Computed values

Na2ScAsS4 (P2/m) was studied in AK13, where its calculated direct band gap equals 2.407 eV.
GeSb4STe6 (P-3m1) was studied in TASK, where its electron effective mass m* equals 0.14 m_e.
Within LDA, CdHgZn4Se6 (P3m1) (remark: doubtful: it includes the strain energy of another functional's geometry) is found to have a formation energy from the elements of -0.52 eV/atom.
Sc3NiCu2 (Cmmm) (+3% equibiaxial strain in (001), other strain components zero) was studied in AM05, where its electronic DOS in a window of about ±0.2 eV centered on the Fermi energy equals 0.750 states/eV per atom.
Within HSEsol+SOC, La3RuBi (R3m) is found to have an atomic volume of 31.5 Å³/atom.
RuNiAgAl2 (I4mm) (+2.25% equibiaxial strain in (001), other strain components zero) was studied in GGA-PBEsol, where its c-axis resistivity–mean free path product equals 16.17 10⁻¹⁶ Ω m², its strain energy equals 15.41 meV atom⁻¹ and its avg. in-plane stress (+ = tension) equals 7.724 GPa.
Within EAM (force field), Ti2Al3 (P4/m) is found to have a single-crystal elastic constant C44 of 25.21 GPa, a Poisson's ratio from the Hill-averaged bulk and shear moduli of 0.321, a polycrystalline longitudinal elastic wave velocity v_l of 4.815 km s⁻¹, a transverse wave speed c_T in a polycrystalline solid of 2.474 km s⁻¹ and an elastic Debye temperature θ_D of 319.1 K.
Within optB86b-vdW, HfPtAg2 (I4/mmm) (same cell size and shape as HfPtPd2) is found to have an electronic DOS in a window of about ±0.2 eV centered on the Fermi energy of 0.453 states/eV per atom and a mean Fermi velocity ⟨v_F⟩ of 4.548 10⁵ m/s.
Ni2InSn (P4/mmm) was studied in r²SCAN, where its phonon-limited in-plane resistivity ρ_ab at 300 K equals 22.43 μΩ-cm, its phonon contribution to the c-axis resistivity at 300 K equals 21.77 μΩ-cm, its electron-phonon coupling constant λ equals 0.655 and its electron MFP at 300 K equals 6.122 nm.
GaAl5N5Sb (P3m1) was studied in HSE, where its electronic DOS in a window of about ±0.4 eV centered on the Fermi energy equals 0.070 states/eV per atom.
ordered Ga0.25Al0.75N (R3m) was studied in GGA-PBEsol, where its static k value equals 9.0.
Within HSE, In4AlAs2NSb2 (Cm) is found to have a calculated E_gap of 0.00 eV.
ordered AlSb0.25As0.75 (P2_1) was studied in r²SCAN+D4, where its hole effective mass (harmonic mean over directions) equals 0.176 m_e and its enthalpy of mixing ΔH_mix from the Pa-3 end members AlAs and AlSb equals 22.01 meV atom⁻¹.
Cu2La2Sb2N (I4/mmm) was studied in r²SCAN+D3(BJ), where its atomic volume equals 22.3 Å³/atom.
CaMg2P2O8 (P-3) was studied in mBEEF, where its formation energy from the elements equals -3.05 eV/atom.
W3Pt6CoCu2 (Cmmm) was studied in GGA-PBEsol, where its atomic volume equals 14.2 Å³/atom.